Computed values

aluminum monotelluride [P6_3/mmc, hexagonal] was studied in r2SCAN+rVV10, where its calculated density equals 4.09 g/cm³, its formation energy with respect to competing phases equals 2 meV per atom and its cohesive energy Ec equals 3.56 eV atom⁻¹.

Tl3Sr5 [I4/mcm, tetragonal] was studied in DFT-r2SCAN, where its elastic shear modulus equals 11 GPa and its Young's modulus of elasticity equals 29 GPa.

ZnCd2Te2S [Cmc2_1, orthorhombic] was studied in G0W0@r2SCAN (with r2SCAN's spin-orbit coupling added), where its computed minimum direct band gap (G0W0+SOC) equals 2.02 eV and its computed energy of the minimum direct gap above Eg in G₀W₀ with SO coupling equals 0.00 eV.

Within DFT-r2SCAN, beryllium in an interstitial position (Be_i) in Lu2CaO4 [Pnma, orthorhombic] is found to have an interstitial beryllium binding energy of -2.72 eV, a ΔV_rel(Be_i) of -2.0 Å³ and a change in total magnetization of the cell upon insertion of one Be atom of 2 Bohr magnetons.

Within DFT-r2SCAN, Hg3O2Cl2 [P21/c] is found to have a formation energy from the elements of -0.58 eV atom⁻¹.

Within r2SCAN+rVV10, As4Se3 [Pnma] is found to have a V/N of 28.4 A^3/atom.

LaLi2Ge2 [I4/mmm, tetragonal] was studied in DFT-r2SCAN, where its V/N equals 20.6 A^3/atom.

Within r2SCAN0, SrZnZr7O16 [P1] is found to have a formation energy from the elements of -3.55 eV atom⁻¹.

Within r2SCAN+rVV10, Ga4Sc3La2 [P2_1/c, monoclinic] is found to have a V/N of 23.5 A^3/atom.

Cobalt substituting for copper (Co_Cu) in Sn3Zn3Cu6Se4S8 [Cm, monoclinic] was studied in r2SCAN, against HSE06's band edges, where its EC − ED equals 0.08 eV and its depth of the deepest CTL from the closest band edge equals 0.08 eV.

The (31-1) surface of Th4Ge3N2 [C2/m, monoclinic] was studied in DFT-r2SCAN, where its surface energy γ equals 0.94 J m⁻².

Within DFT-r2SCAN, the (11-26) surface of Y3Cu2Al7 [R-3m] is found to have a surface energy γ of 1.44 J m⁻².

Within DFT-r2SCAN, the (201) surface of La2C2Se [C2/c, monoclinic] is found to have a surface energy γ of 0.80 J m⁻².

Within DFT-PBEsol, SnTi2Sc [Cmcm, orthorhombic] is found to have a computed Eg of 0.00 eV.

Within DFT-r2SCAN, M-type holmium tantalate is found to have a formation energy from the elements of -3.58 eV atom⁻¹.

The (110) surface of CuGeAsTe [I2_12_12_1, orthorhombic] was studied in DFT-r2SCAN (remark: on the CuGeAs2 side of (110), C next to As, H to As and Cu), where its Ea(CH4(g) dissociative adsorption, r2SCAN) equals 1.792 eV, its kinetic barrier to dissociation of surface-bound CH4 with the r2SCAN meta-GGA equals 1.87 eV, its TS energy for CH4 bond scission calculated with the r2SCAN meta-GGA equals 1.79 eV and its E_ads(dissociated CH4, adjacent fragments, r2SCAN) equals 0.37 eV.

In24PdAs7Se24 [P1, triclinic] was studied in r2SCAN+rVV10 (remark: the magnetic order is undecided), where its max. atomic moment equals 0.08 Bohr magnetons and its saturation magnetic polarisation Js equals 0.01 T.

Within BEEF-vdW, on RPBE's structures, the (101) surface of L10 FeNi [P4/mmm] is found to have a COOH adsorption energy (BEEF-vdW) of -0.64 eV, an E_ads(COOH) − E_ads(HCOO) (BEEF-vdW) of 0.94 eV and a HCOO adsorption energy (BEEF-vdW) of -1.57 eV.

Within DFT-r2SCAN, magnesium in an interstitial position (Mg_i) in yttrium carbodiimide [C2/m, monoclinic] is found to have a ΔV_rel(Mg_i) of 2.0 Å³.

Within DFT-r2SCAN, Ni7Ge [Fm-3m, cubic] is found to have a total magnetic moment per atom of 0.47 Bohr magnetons per atom.

In the lab, SnWO4 (Pnna) shows a band gap of 1.7 eV (α (orthorhombic), indirect, approximate). SnWO4 [Pnna] was studied in QSGW, where its computed Eg equals 2.96 eV.

Within DFT-r2SCAN, Pd2GaSb [P21/c] is found to have a total magnetic moment per atom of 0.00 Bohr magnetons per atom.

Within r2SCAN+rVV10, the (10-10) surface of MgNa6O4 [P6_3mc, hexagonal] is found to have a VBM depth below vacuum of 3.03 eV.

Ti4HfN [C2/c, monoclinic] was studied in DFT-r2SCAN, where its total magnetic moment per atom equals 0.00 Bohr magnetons per atom.